compound & symmetry & system & functional & remark & result \\
\hline
CClLa$_{2}$N$_{3}$ & Cmmm, #65 & for T = 300 K & DFT (r2SCAN) & - & lattice thermal conductivity within one 100 nm grain (a) 1.7 W/(m K); lattice thermal conductivity within one 100 nm grain (b) 1.8 W/(m K); lattice thermal conductivity within one 100 nm grain (c) 5.0 W/(m K) \\
MgN$_{2}$Zr & R-3m, #166 & for T = 300 K & DFT (r2SCAN) & - & median free path (heat carriers) 33 nm; median speed (heat carriers) 4.7 km/s; median lifetime (heat carriers) 6.2 ps \\
WZ AsGa & - & p-type conduction & HSE06+SOC & - & highest power factor over relaxation time (with a coefficient of at least 100 microvolt per K, 300 K) 3.7 ×10¹⁰ W/(m K² s); highest power factor over relaxation time (with a coefficient of at least 100 microvolt per K, 600 K) 12 ×10¹⁰ W/(m K² s); highest power factor over relaxation time (with a coefficient of at least 100 microvolt per K, 900 K) 29 ×10¹⁰ W/(m K² s) \\
Au$_{2}$GeSe$_{4}$Sr & I222, #23 & p-type conduction & r2SCAN+SOC & The undoped crystal's own electrons and holes change the coefficient by 10 μV/K or more up to 10¹⁸ per cm³ at 900 K, and the second set's often at heavier doping and lower temperature too. Those values hang on the gap, and on giving electrons and holes the same relaxation time. r2SCAN usually makes a gap too narrow. HSE06 gives these bands a gap of 1.11 eV & highest power factor over relaxation time (300 K) 4.0 ×10¹⁰ W/(m K² s); highest power factor over relaxation time (600 K) 10 ×10¹⁰ W/(m K² s); highest power factor over relaxation time (900 K) 16 ×10¹⁰ W/(m K² s) \\
β-Al$_{9}$Mn$_{3}$Si & - & Si 2p3/2 core electrons & hybrid DFT (HSE06) & - & binding energy from the Fermi level 99.43 eV \\
Se$_{2}$TbTl & R-3m, #166 & for T = 300 K & r2SCAN+rVV10 & - & frequency below which heat is carried in 100 nm grains (50%) 57 cm-1; frequency below which heat is carried in 100 nm grains (90%) 148 cm-1 \\
La3Ni4Ga2 & C2/m & - & DFT (r2SCAN) & - & phonon energy below which half of the resistivity at 77 K lies 9.6 meV \\
Zn2In2S5 & R3m & - & r2SCAN+rVV10 & - & highest phonon frequency 409 cm-1; highest longitudinal phonon frequency at gamma 409 cm-1 \\
monoclinic LaS$_{2}$ & - & for T = 600 K & DFT (r2SCAN) & - & lattice thermal conductivity 1.5 W/(m K); isotopically pure lattice thermal conductivity 1.5 W/(m K); lattice thermal conductivity in 100 nm grains 1.3 W/(m K); lattice thermal diffusivity 0.87 mm²/s; isochoric heat capacity 1.74 MJ/(m³ K); heat capacity weighted anharmonic linewidth percent of frequency 3.9 \\
Ca$_{3}$OSi & Imma, #74 & Ca 2p3/2 core electrons & hybrid DFT (HSE06) & - & binding energy from the valence band top 345.25 eV \\
AlPPt$_{5}$ & P4/mmm, #123 & - & DFT (r2SCAN) & - & superconducting temperature at other mu star (0.10) 0.00 K; superconducting temperature at other mu star (0.16) 0.00 K \\
MgGa2Se4 & R-3m & - & r2SCAN+rVV10 and r2SCAN & - & strongest infrared line 194 cm-1; strongest infrared line's intensity 662 km/mol; total infrared intensity 1631 km/mol; highest polar longitudinal frequency 338 cm-1 \\
Sr2ZrSnO6 & P21/c & at 600 K & DFT (r2SCAN) & - & lattice thermal conductivity 2.5 W/(m K); isotopically pure lattice thermal conductivity 2.5 W/(m K); lattice thermal conductivity in 100 nm grains 2.1 W/(m K); lattice thermal diffusivity 0.86 mm²/s; isochoric heat capacity 2.87 MJ/(m³ K); heat capacity weighted anharmonic linewidth percent of frequency 5.7 \\
CuInMo$_{2}$O$_{8}$ & C2/c, #15 & p-type conduction & HSE06+SOC & - & Seebeck coefficient at 900 K (doping 1e+18 per cm³) 356 μV/K; Seebeck coefficient at 900 K (doping 1e+19 per cm³) 569 μV/K; Seebeck coefficient at 900 K (doping 1e+20 per cm³) 378 μV/K; Seebeck coefficient at 900 K (doping 1e+21 per cm³) 181 μV/K \\
Ba$_{2}$InS$_{5}$Sb & Cmc2$_{1}$, #36 & p-type conduction & HSE06+SOC & - & Seebeck coefficient at 600 K (doping 1e+18 per cm³) 635 μV/K; Seebeck coefficient at 600 K (doping 1e+19 per cm³) 437 μV/K; Seebeck coefficient at 600 K (doping 1e+20 per cm³) 243 μV/K; Seebeck coefficient at 600 K (doping 1e+21 per cm³) 69 μV/K \\
LuMoO$_{4}$ & C2/c, #15 & - & r2SCAN+U & - & isochoric specific heat at 298 K 0.339 J/(g K) \\
double perovskite LiO$_{6}$OsPr$_{2}$ & - & for T = 300 K & DFT (r2SCAN) & - & median free path (heat carriers) 36 nm; median speed (heat carriers) 2.7 km/s; median lifetime (heat carriers) 11 ps \\
O$_{7}$Pr$_{2}$Sc$_{2}$Sr & I4/mmm, #139 & - & DFT (r2SCAN) & - & nearest neighbours (Sc–O) 2.03 Å; nearest neighbours (Pr–O) 2.29 Å; nearest neighbours (Sr–O) 2.85 Å \\
CoF$_{5}$Sr & C2/c, #15 & - & r2SCAN+U and HSE06 & - & static permittivity 6.8 \\
ScAlTeO6 & P-31c & - & hybrid DFT (HSE06) & - & electronic permittivity 3.62; refractive index 1.90; birefringence 0.056; reflectance below the gap 0.097; electronic polarisability 10.8 Å³ per formula unit \\
GaO$_{3}$Sc & P6$_{3}$cm, #185 & p-type conduction & HSE06+SOC & - & Seebeck coefficient at 300 K (doping 1e+18 per cm³) 756 μV/K; Seebeck coefficient at 300 K (doping 1e+19 per cm³) 558 μV/K; Seebeck coefficient at 300 K (doping 1e+20 per cm³) 361 μV/K; Seebeck coefficient at 300 K (doping 1e+21 per cm³) 177 μV/K \\
Au$_{3}$Ge$_{4}$IrLa$_{2}$ & P4mm, #99 & - & PBEsol+SOC & - & root mean square Fermi speed 0.62 ×10⁶ m/s; coupling weighted logarithmic mean phonon energy 9.8 meV; coupling weighted root mean square phonon energy 13 meV; lambda times mean square phonon energy 79 meV²; phonon energy below which half of lambda lies 8.9 meV; highest phonon energy 31 meV \\
Ag$_{3}$S$_{2}$Se$_{2}$V & Cmm2, #35 & - & hybrid DFT (HSE06) & - & electronic permittivity 5.22; refractive index 2.28; birefringence 0.037; reflectance below the gap 0.153; electronic polarisability 30.0 Å³ per formula unit \\
O$_{9}$P$_{3}$Sc & Cc, #9 & - & DFT (r2SCAN) & - & static permittivity 6.3 \\